Calculated properties

Ga-Zn-O in the amorphous phase (Ga:Zn at. ratio 1:2), Zn atom (bonded to 4 O; 3.00 Å from the defect) at interstitial H (charge -1; as H on metal; nearest metals Zn at 1.6 Å, Zn at 2.0 Å, Zn at 2.7 Å, Zn at 2.9 Å and Zn at 3.0 Å); LAK on r2SCAN geometries (remark: such values missed their lab check; a learned potential made the glass; usually not the lowest form at this charge; includes a lasting rearrangement of the glass); C_Q (e²qQ/h) of ⁶⁷Zn 39.2 MHz
4H-SiC (P6_3mc), Mg-vacancy pair (Mg_Si–V_C), 4H polytype, charge -2, Cs symmetry, local vibrational mode: the 3rd highest of 3, mostly of atoms other than the defect's Mg, in a phonon gap; DFT (r2SCAN); lesser of the fractional contributions to the mode kinetic energy from the 2 C neighbours 2.10 Å away from the Mg of the defect 0.02
O vacancy with 2 La in place of 2 Hf beside it near the interface of orthorhombic HfO2(100) on amorphous SiO2, 0.3 Å into the orthorhombic HfO2 from interface 1; hybrid DFT (HSE06) (remark: one site in one model; a metastable level; involves a charge at which the stack's own anions bond to each other; this method missed its lab check); defect charge transition energy (+2/+1) above the valence band edge of orthorhombic HfO2 1.58 eV
reconstructed F-terminated amorphous SiO2, one impact of a neutral 15 eV Ar atom, incident along the normal, aimed at a point 0.1 Å from the highest atom, which is F, on a line that passes 0.10 Å from F 0.8 Å above the top and 1.02 Å from Si 0.4 Å below the top, slab at 0 K; RPBE molecular dynamics (remark: not checked against measurements; one trajectory, not a mean; a learned potential made the glass); exit energy of the reflected Ar 0.52 eV; retained energy fraction of reflected Ar 3.5 %
Lu7 Pd2 Te2 (Imm2), r2SCAN structure, axes a < c < b; HSE06 + Boltzmann transport with a constant mean free path (remark: the same calculation in r2SCAN missed its lab check; so anisotropic that a polycrystal's value can lie far from the mean); ordinary Hall effect (OHE) coefficient in a weak a-axis magnetic field at 295 K (negative for electrons) 2.00 ×10⁻¹⁰ m³/C; ordinary low-field Hall coefficient RH for B ∥ b at 295 K (negative for electrons) -7.21 ×10⁻¹⁰ m³/C; weak-field ordinary Hall constant at 295 K for a c-axis field (positive if hole-like) -4.94 ×10⁻¹⁰ m³/C; direction-averaged ordinary low-field Hall coefficient RH at 295 K (negative for electrons) -3.38 ×10⁻¹⁰ m³/C
In-Zn-O in the amorphous phase (In:Zn at. ratio 1:5), O atom (bonded to 4 Zn at 1.96 to 2.19 Å), defect-free, quenched sample 6; HSE06 on r2SCAN geometries (remark: such values missed their lab check; a learned potential made the glass); ¹⁷O C_Q -2.10 MHz
extra silver atom in H-free silicon oxycarbide glass containing 9% C, charge +1, mean over cells; DFT (r2SCAN) (remark: the glass is a bond-switching model); Bader charge on the silver (Ag) atom before migration 0.76 e; M_tot (initial state of migration) 0.0 Bohr magnetons; nearest-neighbor distance of Ag in the initial state of migration 2.38 Å; network deformation energy of the glass in the initial configuration of the diffusion hop 0.29 eV
exchange reaction MoO2(C2H5)Br(g) + Zn(C2H5)2(g) → MoO2(C2H5)2(g) + Zn(C2H5)Br(g); r2SCAN-D4//ωB97X-D3(BJ) (remark: not checked against measurements); enthalpy change from reactants to products at 298 K -34.2 kJ mol⁻¹
hydroxylated monoclinic HfO2(-111), with 2.3 terminal OH and 2.3 bridging OH per nm², surface O atom (bonded to 3 Hf, and to W of the adsorbate; 1.4 Å below the adsorbate-free surface's top heavy atom) beside the adsorbed product of the step O-W(NtBu)2(NMe2)* + H2O → O-W(NtBu)2(OH)* + HNMe2 (earlier: W(NtBu)2(NMe2)2 binds at O-H and loses NMe2 as HNMe2), coverage 0.76 per nm²; r2SCAN on r2SCAN+rVV10 geometries (remark: the product may have lower forms); ground-state q_Bader(O) -1.34 e; q_Bader(O) with the core hole (hole charge included) -0.83 e
ZrO2 (Pca21), Zn on Zr's site, with the pure elements as reservoirs; rev-vdW-DF2 with HSE06 band edges (remark: not checked against measurements); formation energy ΔEf with the Fermi level at the center of the bandgap 6.88 eV; favored charge state for the Fermi level at the gap center -2 e
IrCl(CO)3 adsorbed on Si-terminated IrSi(011) (axes b < a < c) precovered with 7.6 CH3 per nm², 1.57 nm² cell; optB88-vdW//rev-vdW-DF2 (remark: the same calculation in rev-vdW-DF2 missed its lab check on clean surfaces; an adsorbed state may be short-lived; it may split as it lands; it binds differently on the clean surface); E_ads − E_ads(clean surface), positive if weaker 2.21 eV
gas-phase protolysis ScCp3 + CH3OH → Sc(CH3O)Cp2 + CpH; transition-state theory with Eckart tunneling on ωB97M-V//ωB97X-D3(BJ) (remark: this method missed its lab check on rates; overstated, as the saddle lies below the reactants); log10(k∞/k_coll) at 100 °C -1.7; log10(k∞/k_coll) at 200 °C -2.4; log10(k∞/k_coll) at 300 °C -2.9; log10(k∞/k_coll) at 400 °C -3.1